First-principles data

the reaction N2* → 2 N* on Ru/Si-terminated CsCl-type RuSi(110) was studied in r2SCAN+rVV10//rev-vdW-DF2 (remark: the same calculation in rev-vdW-DF2 missed its lab check; a much lower path may exist), where its reaction barrier measured from the adsorbed reactant equals 2.68 eV and its E<sub>a</sub>,app (from the gas-phase reactant) equals 2.09 eV. N(CH<sub>3</sub>)<sub>3</sub> transfer from adsorbed Al(N(CH<sub>3</sub>)<sub>3</sub>) to the Al-terminated Al<sub>3</sub>Ti(110) surface leaving an adsorbed Al atom was studied in r2SCAN+rVV10//rev-vdW-DF2 (remark: the same calculation in rev-vdW-DF2 missed its lab check), where its reaction barrier measured from the adsorbed reactant equals 0.73 eV. the reaction (MeCp)* → cyclo[C(CH2)CHCHCHCH]* + H* on Pt(111) was studied in optB88-vdW//rev-vdW-DF2 (remark: the same calculation in rev-vdW-DF2 missed its lab check), where its reaction barrier measured from the adsorbed reactant equals 0.86 eV. the reaction SiCl3* → SiCl2* + Cl* on Si-terminated Mo3Si(110) was studied in r2SCAN+rVV10//rev-vdW-DF2 (remark: the same calculation in rev-vdW-DF2 missed its lab check), where its reaction barrier measured from the adsorbed reactant equals 0.42 eV. SiI(CH<sub>3</sub>)<sub>3</sub>* → Si(CH<sub>3</sub>)<sub>3</sub>* + I* on Mo(110) was studied in RPBE//rev-vdW-DF2, where its reaction barrier measured from the adsorbed reactant equals 0.30 eV and its E<sub>a</sub>,app (from the gas-phase reactant) equals 0.17 eV. Within r2SCAN+rVV10//rev-vdW-DF2, Si<sub>2</sub>(a) → 2 Si(a) over Ru(0001) (remark: the same calculation in rev-vdW-DF2 missed its lab check; an adsorbate's atoms are at most weakly bonded to each other) is found to have a reaction barrier measured from the adsorbed reactant of 0.25 eV. Within r2SCAN+rVV10//rev-vdW-DF2, decomposition of adsorbed SiClN(CH<sub>3</sub>)<sub>2</sub> to adsorbed N(CH<sub>3</sub>)<sub>2</sub> and adsorbed SiCl on Ni/Si-terminated NiSi(111) (remark: the same calculation in rev-vdW-DF2 missed its lab check; the surface itself rearranges; the saddle has no imaginary mode on a rigid slab; the barrier may be too low, as DFT didn't follow the whole path) is found to have a reaction barrier measured from the adsorbed reactant of 0.45 eV. Within rev-vdW-DF2, the surface reaction SiF(ads) → F(ads) + Si(ads) on Si-terminated C54-phase TiSi<sub>2</sub>(111) (remark: this method missed its lab check; the surface itself rearranges) is found to have a reaction barrier measured from the adsorbed reactant of 0.95 eV. Within r2SCAN+rVV10//rev-vdW-DF2, the reaction Ru(CO)3* → Ru(CO)2* + CO* on Al-terminated RuAl(100) (remark: the same calculation in rev-vdW-DF2 missed its lab check) is found to have a reaction barrier measured from the adsorbed reactant of 1.76 eV. Within r2SCAN+rVV10//rev-vdW-DF2, the reaction Mo((CH3)3CNH)N* → Mo((CH3)3CN)N* + H* on Mo/N-terminated β-Mo2N(001) (remark: the same calculation in rev-vdW-DF2 missed its lab check) is found to have a reaction barrier measured from the adsorbed reactant of 1.11 eV. the reaction SiCl3N(CH3)2* → N(CH3)2* + SiCl3* on Si-terminated Mo5Si3(110) was studied in rev-vdW-DF2 (remark: this method missed its lab check; only an estimate, as no saddle converged; further bonds break past the saddle), where its reaction barrier measured from the adsorbed reactant equals 0.54 eV and its E<sub>a</sub>,app (from the gas-phase reactant) equals -0.05 eV. Within RPBE//rev-vdW-DF2, C–C bond cleavage (C2* → 2 C*) on the Si-terminated (111) surface of CoSi<sub>2</sub> (remark: the saddle has no imaginary mode on a rigid slab; the barrier may be too low, as DFT didn't follow the whole path) is found to have a reaction barrier measured from the adsorbed reactant of 2.24 eV.